Relaxed structures from a DFT study of interstitial O at the perfect basal screw dislocation in AlN (P63mc)

They can include metastable forms and reference structures, such as a clean host or a free molecule. Learned potentials proposed many of the starting structures, and made any amorphous part.

The defect in the perfect supercell (Al288N288O, charge +2, net moment 2 μB), relaxed in r2SCAN:
577
Lattice="16.144 -14.9349 0 16.144 14.9349 0 0 0 12.4276" pbc="T T T"
N 14.355 -10.561 0.003
N 19.781 -10.492 0.013
Al 17.947 -9.976 0.02
N 17.936 -8.082 0.003
N 23.312 -8.07 0.003
Al 19.731 -7.473 0.005
N 19.728 -5.578 0.002
Al 12.558 -4.984 -0.001
Al 17.937 -4.979 0.003
Al 23.314 -4.987 0
N 12.557 -3.087 0
N 17.936 -3.084 0.001
Al 8.973 -2.506 -0.001
Al 14.351 -2.496 0
Al 19.729 -2.495 0
N 3.585 -0.646 0
N 8.967 -0.605 0.001
N 14.351 -0.596 0
Al 7.178 -0.021 0.002
Al 12.558 -0.011 0
Al 17.938 -0.007 -0.001
N 7.178 1.884 0.005
N 12.557 1.891 0
Al 8.979 2.473 0.002
Al 14.351 2.478 -0.001
N 8.967 4.373 0.002
Al 7.178 4.968 0.004
Al 12.552 4.958 0
N 12.55 6.864 -0.001
Al 14.34 7.431 0.004
Al 8.963 7.45 0.001
Al 17.945 9.922 0.004
Al 14.311 12.425 0.045
Al 3.863 2.604 0.061
N 18.198 -12.714 0.444
N 26.008 -3.099 1.547
N 27.807 -0.616 1.542
Al 26.005 -0.019 1.548
Al 31.398 -0.022 1.546
N 26.012 1.879 1.548
Al 27.797 2.473 1.548
N 17.042 4.382 1.55
N 20.634 6.864 1.549
N 17.04 9.353 1.548
N 15.239 11.816 1.534
N 15.259 -13.05 1.552
N 11.665 -10.565 1.55
N 17.02 -10.492 1.603
Al 15.219 -9.928 1.562
Al 20.654 -9.923 1.59
N 9.872 -8.074 1.552
N 15.239 -8.049 1.556
N 20.631 -8.044 1.568
Al 11.662 -7.477 1.553
Al 17.04 -7.47 1.558
Al 22.427 -7.466 1.559
N 6.285 -5.588 1.551
N 11.665 -5.58 1.553
N 17.042 -5.576 1.555
N 22.421 -5.574 1.554
Al 9.871 -4.993 1.552
Al 15.247 -4.982 1.555
Al 20.626 -4.983 1.555
Al 25.999 -4.999 1.552
N 4.488 -3.11 1.556
N 9.868 -3.094 1.552
N 15.247 -3.085 1.554
N 20.626 -3.087 1.553
Al 6.29 -2.515 1.555
Al 11.662 -2.5 1.553
Al 17.04 -2.493 1.554
Al 22.418 -2.5 1.553
Al 27.791 -2.513 1.551
N 0.89 -0.649 1.555
N 6.278 -0.614 1.555
N 11.66 -0.6 1.553
N 17.041 -0.595 1.552
N 22.422 -0.602 1.551
Al 4.491 -0.028 1.559
Al 9.868 -0.017 1.555
Al 15.247 -0.008 1.553
Al 20.627 -0.011 1.552
N 4.555 1.877 1.607
N 9.867 1.884 1.557
N 15.247 1.894 1.552
N 20.63 1.889 1.551
Al 6.342 2.476 1.591
Al 11.662 2.473 1.555
Al 17.042 2.477 1.552
Al 22.423 2.474 1.551
N 6.286 4.375 1.565
N 11.657 4.375 1.553
N 22.427 4.374 1.55
Al 9.864 4.961 1.556
Al 15.247 4.959 1.553
Al 20.634 4.961 1.551
Al 26.011 4.963 1.551
N 9.859 6.862 1.554
N 15.247 6.868 1.551
Al 11.65 7.444 1.555
Al 17.044 7.441 1.553
Al 22.432 7.445 1.551
N 11.654 9.348 1.55
Al 15.241 9.91 1.558
Al 20.64 9.922 1.558
Al 17.028 12.381 1.583
Al 16.954 -12.331 1.811
Al 14.321 -12.461 3.117
N 14.347 -10.565 3.109
N 19.73 -10.556 3.114
Al 12.549 -9.966 3.108
Al 17.95 -9.921 3.147
N 12.559 -8.071 3.107
N 23.316 -8.07 3.112
N 17.942 -8.044 3.121
Al 8.975 -7.484 3.105
Al 14.346 -7.463 3.113
Al 19.735 -7.454 3.121
N 8.975 -5.585 3.106
N 14.352 -5.571 3.11
N 19.731 -5.566 3.112
N 25.108 -5.584 3.106
Al 7.184 -5 3.106
Al 12.557 -4.985 3.107
Al 17.935 -4.98 3.11
Al 23.314 -4.989 3.109
N 7.179 -3.099 3.107
N 12.557 -3.088 3.107
N 17.935 -3.084 3.108
N 23.317 -3.091 3.106
N 28.699 -3.102 3.098
Al 3.594 -2.517 3.108
Al 8.976 -2.508 3.108
Al 14.351 -2.496 3.107
Al 19.729 -2.497 3.107
Al 25.107 -2.507 3.104
N 3.585 -0.61 3.105
N 8.973 -0.609 3.109
N 14.351 -0.597 3.106
N 19.731 -0.598 3.105
N 25.114 -0.608 3.1
N 30.496 -0.614 3.089
Al 1.797 -0.029 3.108
Al 7.184 -0.025 3.113
Al 12.558 -0.013 3.108
Al 17.938 -0.009 3.106
Al 23.317 -0.015 3.103
Al 28.693 -0.026 3.1
N 7.201 1.875 3.133
N 12.557 1.888 3.108
N 17.939 1.892 3.104
N 23.321 1.884 3.103
N 28.693 1.873 3.101
Al 3.605 2.48 3.136
Al 8.989 2.472 3.119
Al 14.351 2.475 3.106
Al 19.733 2.475 3.104
Al 25.111 2.472 3.102
N 8.971 4.372 3.112
N 14.349 4.378 3.104
N 19.735 4.377 3.103
N 25.118 4.371 3.103
Al 7.184 4.969 3.12
Al 12.554 4.958 3.107
Al 17.941 4.959 3.105
Al 23.323 4.96 3.104
N 12.552 6.861 3.105
N 17.941 6.863 3.102
N 23.326 6.86 3.104
Al 14.344 7.439 3.108
Al 19.739 7.44 3.106
Al 8.965 7.452 3.11
N 14.344 9.343 3.103
N 19.735 9.342 3.105
Al 12.548 9.93 3.105
Al 17.946 9.917 3.111
N 17.942 11.819 3.107
Al 14.34 12.418 3.107
N 17.944 -13.06 3.183
N 0.891 -0.622 4.649
N 15.243 -13.058 4.656
Al 17.035 -12.458 4.711
N 11.661 -10.567 4.658
N 17.039 -10.561 4.675
Al 15.242 -9.962 4.665
Al 20.632 -9.967 4.675
N 9.871 -8.074 4.659
N 15.247 -8.068 4.661
N 20.625 -8.07 4.668
Al 11.661 -7.478 4.66
Al 17.037 -7.461 4.672
Al 22.419 -7.478 4.665
N 6.284 -5.587 4.658
N 11.664 -5.581 4.661
N 17.039 -5.57 4.666
N 22.417 -5.58 4.661
Al 9.871 -4.994 4.66
Al 15.246 -4.978 4.664
Al 20.626 -4.98 4.665
Al 26.001 -4.999 4.659
N 4.487 -3.102 4.657
N 9.869 -3.094 4.661
N 15.246 -3.083 4.662
N 20.627 -3.085 4.662
N 26.007 -3.099 4.657
Al 6.285 -2.513 4.66
Al 11.663 -2.501 4.661
Al 17.04 -2.494 4.661
Al 22.419 -2.5 4.659
Al 27.795 -2.514 4.655
N 6.278 -0.612 4.662
N 11.662 -0.602 4.662
N 17.041 -0.596 4.66
N 22.422 -0.602 4.657
N 27.802 -0.615 4.651
Al 4.491 -0.023 4.665
Al 9.87 -0.018 4.664
Al 15.248 -0.01 4.66
Al 20.628 -0.011 4.658
Al 26.003 -0.02 4.655
Al 31.388 -0.027 4.651
N 4.492 1.878 4.678
N 9.873 1.882 4.67
N 15.248 1.891 4.66
N 20.63 1.888 4.657
N 26.007 1.879 4.656
Al 6.289 2.47 4.674
Al 11.665 2.472 4.664
Al 17.042 2.474 4.658
Al 22.422 2.473 4.656
Al 27.792 2.471 4.656
N 6.277 4.37 4.666
N 11.658 4.373 4.661
N 17.042 4.376 4.657
N 22.427 4.373 4.657
Al 9.866 4.961 4.665
Al 15.247 4.956 4.658
Al 20.634 4.958 4.657
Al 26.009 4.963 4.658
N 9.861 6.861 4.662
N 15.246 6.859 4.657
N 20.635 6.859 4.657
Al 11.652 7.445 4.659
Al 17.042 7.437 4.657
Al 22.43 7.446 4.658
N 11.653 9.347 4.656
N 17.038 9.34 4.654
Al 15.245 9.922 4.654
Al 20.637 9.93 4.658
N 15.247 11.827 4.651
Al 17.041 12.413 4.655
N 17.944 -13.07 6.217
Al 14.332 -12.463 6.203
N 14.349 -10.567 6.214
N 19.726 -10.567 6.223
Al 12.553 -9.968 6.211
Al 17.939 -9.96 6.226
N 12.559 -8.073 6.213
N 17.935 -8.068 6.222
N 23.313 -8.074 6.218
Al 8.974 -7.484 6.212
Al 14.349 -7.473 6.215
Al 19.73 -7.473 6.22
N 8.974 -5.585 6.213
N 14.352 -5.578 6.216
N 19.729 -5.577 6.216
N 25.106 -5.586 6.212
Al 7.183 -4.999 6.212
Al 12.559 -4.987 6.214
Al 17.936 -4.98 6.218
Al 23.312 -4.992 6.214
N 7.177 -3.098 6.213
N 12.558 -3.09 6.215
N 17.937 -3.084 6.216
N 23.315 -3.094 6.213
N 28.698 -3.105 6.21
Al 3.593 -2.519 6.207
Al 8.973 -2.507 6.214
Al 14.351 -2.495 6.215
Al 19.729 -2.494 6.215
Al 25.105 -2.508 6.209
N 3.585 -0.616 6.214
N 8.968 -0.607 6.216
N 14.351 -0.597 6.215
N 19.732 -0.597 6.213
N 25.11 -0.61 6.207
N 30.487 -0.622 6.201
Al 1.795 -0.034 6.199
Al 7.178 -0.022 6.218
Al 12.558 -0.013 6.215
Al 17.938 -0.009 6.213
Al 23.315 -0.015 6.21
Al 28.689 -0.025 6.204
N 7.176 1.879 6.224
N 12.559 1.887 6.216
N 17.939 1.892 6.213
N 23.317 1.883 6.21
N 28.692 1.874 6.207
Al 3.594 2.469 6.226
Al 8.972 2.47 6.219
Al 14.352 2.474 6.214
Al 19.734 2.473 6.211
Al 25.106 2.472 6.207
N 8.965 4.371 6.216
N 14.349 4.376 6.212
N 19.735 4.374 6.21
N 25.116 4.371 6.211
Al 7.175 4.962 6.22
Al 12.555 4.958 6.213
Al 17.942 4.955 6.209
Al 23.322 4.961 6.21
N 12.552 6.86 6.212
N 17.942 6.857 6.207
N 23.325 6.86 6.211
Al 8.962 7.449 6.214
Al 14.344 7.439 6.206
Al 19.738 7.44 6.209
N 14.344 9.344 6.206
N 19.735 9.343 6.209
Al 12.547 9.928 6.207
Al 17.943 9.92 6.201
N 17.94 11.823 6.2
Al 14.342 12.414 6.198
Al 17.028 -12.465 7.721
N 0.883 -0.633 7.74
Al 31.382 -0.032 7.746
Al 15.247 9.911 7.749
Al 17.042 12.406 7.737
N 15.234 -13.066 7.756
N 11.661 -10.566 7.764
N 17.036 -10.57 7.776
Al 15.242 -9.964 7.765
Al 20.628 -9.97 7.772
N 9.871 -8.073 7.766
N 15.247 -8.071 7.769
N 20.622 -8.073 7.772
Al 11.662 -7.478 7.766
Al 17.038 -7.47 7.772
Al 22.417 -7.48 7.77
N 6.284 -5.587 7.765
N 11.664 -5.581 7.768
N 17.04 -5.577 7.771
N 22.416 -5.582 7.768
Al 9.871 -4.993 7.766
Al 15.247 -4.983 7.769
Al 20.625 -4.984 7.768
Al 25.998 -5.001 7.764
N 4.485 -3.104 7.762
N 9.868 -3.094 7.767
N 15.247 -3.086 7.768
N 20.626 -3.087 7.768
N 26.004 -3.102 7.765
Al 6.284 -2.513 7.764
Al 11.662 -2.501 7.768
Al 17.04 -2.493 7.768
Al 22.418 -2.5 7.765
Al 27.786 -2.516 7.754
N 6.272 -0.612 7.77
N 11.66 -0.602 7.769
N 17.041 -0.595 7.768
N 22.422 -0.602 7.764
N 27.796 -0.62 7.757
Al 4.484 -0.025 7.769
Al 9.868 -0.018 7.769
Al 15.248 -0.008 7.768
Al 20.627 -0.01 7.766
Al 25.998 -0.02 7.76
N 4.482 1.875 7.784
N 9.867 1.883 7.77
N 15.248 1.893 7.768
N 20.63 1.889 7.766
N 26.001 1.878 7.76
Al 6.28 2.47 7.771
Al 11.661 2.472 7.768
Al 17.043 2.477 7.766
Al 22.423 2.473 7.764
Al 27.782 2.473 7.752
N 6.273 4.369 7.773
N 11.657 4.374 7.767
N 17.042 4.38 7.765
N 22.427 4.373 7.764
Al 9.863 4.959 7.768
Al 15.247 4.956 7.763
Al 20.634 4.957 7.763
Al 26.009 4.964 7.764
N 9.859 6.86 7.768
N 15.244 6.862 7.762
N 20.635 6.858 7.762
Al 11.65 7.442 7.762
Al 17.042 7.431 7.755
Al 22.431 7.446 7.764
N 11.652 9.345 7.761
N 17.036 9.333 7.752
Al 20.638 9.927 7.759
N 15.247 11.818 7.77
Al 14.301 12.421 9.249
N 17.926 -13.085 9.252
Al 14.289 -12.457 9.276
N 14.349 -10.566 9.32
N 19.727 -10.565 9.332
Al 12.549 -9.965 9.317
Al 17.943 -9.958 9.32
N 12.56 -8.071 9.32
N 17.934 -8.072 9.328
N 23.313 -8.073 9.323
Al 8.975 -7.484 9.319
Al 14.35 -7.473 9.32
Al 19.729 -7.466 9.32
N 8.974 -5.584 9.32
N 14.353 -5.578 9.323
N 19.727 -5.574 9.321
N 25.106 -5.586 9.319
Al 7.183 -4.999 9.318
Al 12.559 -4.987 9.321
Al 17.935 -4.979 9.323
Al 23.312 -4.99 9.319
N 7.176 -3.097 9.319
N 12.558 -3.089 9.321
N 17.936 -3.084 9.322
N 23.314 -3.093 9.319
N 28.697 -3.112 9.323
Al 3.595 -2.526 9.31
Al 8.974 -2.507 9.32
Al 14.351 -2.495 9.321
Al 19.729 -2.496 9.321
Al 25.103 -2.507 9.317
N 3.571 -0.619 9.327
N 8.967 -0.607 9.323
N 14.351 -0.596 9.321
N 19.731 -0.597 9.32
N 25.112 -0.609 9.317
N 30.475 -0.645 9.306
Al 1.777 -0.06 9.285
Al 7.177 -0.024 9.321
Al 12.558 -0.011 9.321
Al 17.938 -0.007 9.321
Al 23.315 -0.015 9.318
Al 28.673 -0.025 9.307
N 7.178 1.876 9.32
N 12.557 1.89 9.322
N 17.939 1.894 9.32
N 23.32 1.884 9.319
N 28.671 1.869 9.304
Al 3.582 2.474 9.325
Al 8.975 2.47 9.32
Al 14.351 2.477 9.321
Al 19.733 2.477 9.319
Al 25.11 2.472 9.317
N 8.966 4.37 9.322
N 14.349 4.383 9.32
N 19.734 4.379 9.319
N 25.118 4.371 9.318
Al 7.178 4.965 9.32
Al 12.552 4.958 9.319
Al 17.941 4.96 9.317
Al 23.323 4.96 9.318
N 12.55 6.863 9.318
N 17.94 6.87 9.317
N 23.326 6.86 9.318
Al 8.962 7.449 9.32
Al 14.34 7.43 9.307
Al 19.744 7.435 9.314
N 19.739 9.336 9.314
N 14.342 9.353 9.312
Al 12.534 9.918 9.314
Al 17.952 9.895 9.289
N 17.935 11.79 9.284
Al 16.89 -12.433 10.627
N 15.173 -13.076 10.825
Al 31.362 -0.036 10.842
Al 17.059 12.325 10.811
N 16.961 14.171 10.781
N 11.665 -10.567 10.872
N 17.041 -10.596 10.884
Al 15.235 -9.955 10.877
Al 20.647 -9.932 10.859
N 9.872 -8.074 10.872
N 15.251 -8.07 10.876
N 20.629 -8.051 10.871
Al 11.661 -7.477 10.873
Al 17.042 -7.468 10.881
Al 22.424 -7.469 10.875
N 6.285 -5.589 10.872
N 11.664 -5.58 10.874
N 17.041 -5.577 10.878
N 22.419 -5.575 10.875
Al 9.871 -4.993 10.873
Al 15.248 -4.98 10.874
Al 20.624 -4.985 10.876
Al 25.996 -5 10.872
N 4.486 -3.113 10.862
N 9.868 -3.093 10.874
N 15.248 -3.084 10.874
N 20.625 -3.088 10.874
N 26.004 -3.1 10.871
Al 6.286 -2.512 10.87
Al 11.662 -2.5 10.874
Al 17.04 -2.492 10.875
Al 22.417 -2.501 10.873
Al 27.783 -2.51 10.867
N 6.268 -0.607 10.877
N 11.66 -0.6 10.874
N 17.041 -0.594 10.874
N 22.421 -0.602 10.872
N 27.801 -0.614 10.868
Al 4.478 -0.025 10.878
Al 9.868 -0.017 10.875
Al 15.248 -0.007 10.874
Al 20.627 -0.01 10.873
Al 25.999 -0.017 10.87
N 4.481 1.887 10.895
N 9.866 1.884 10.875
N 15.248 1.895 10.874
N 20.63 1.89 10.873
N 26.01 1.88 10.872
Al 6.306 2.472 10.865
Al 11.661 2.474 10.874
Al 17.042 2.479 10.873
Al 22.423 2.474 10.872
Al 27.795 2.471 10.87
N 6.279 4.371 10.877
N 11.656 4.376 10.874
N 17.041 4.386 10.872
N 22.427 4.374 10.872
Al 9.862 4.96 10.875
Al 15.247 4.964 10.872
Al 20.634 4.96 10.872
Al 26.011 4.963 10.872
N 9.858 6.86 10.874
N 15.246 6.882 10.87
N 20.634 6.863 10.873
Al 11.649 7.441 10.872
Al 17.048 7.438 10.87
Al 22.433 7.445 10.872
N 11.651 9.345 10.87
N 17.034 9.375 10.867
Al 15.229 9.816 10.866
Al 20.641 9.92 10.864
O 15.22 11.781 10.86
N 17.676 -13.477 11.996
Al 14.344 -12.451 12.42
Al 12.552 -9.966 12.425
N 12.56 -8.071 12.426
Al 8.975 -7.484 12.426
Al 14.347 -7.464 12.426
N 8.975 -5.584 12.426
N 14.352 -5.573 12.426
N 25.107 -5.585 12.426
Al 7.183 -5 12.425
N 7.175 -3.098 12.425
N 23.316 -3.09 12.426
N 28.704 -3.107 12.41
Al 3.625 -2.554 12.425
Al 25.104 -2.505 12.425
N 19.731 -0.597 12.426
N 25.112 -0.608 12.423
N 30.503 -0.634 12.406
Al 1.748 -0.396 12.358
Al 23.315 -0.014 12.425
Al 28.689 -0.02 12.418
N 17.938 1.894 12.426
N 23.321 1.885 12.425
N 28.708 1.875 12.424
Al 19.733 2.477 12.426
Al 25.11 2.473 12.425
N 14.349 4.385 12.425
N 19.734 4.379 12.425
N 25.119 4.371 12.425
Al 17.942 4.962 12.426
Al 23.324 4.961 12.425
N 17.94 6.872 12.423
N 23.326 6.86 12.425
Al 19.74 7.445 12.425
N 14.342 9.354 12.422
N 19.732 9.356 12.423
Al 12.535 9.921 12.424
N 17.917 11.857 12.41
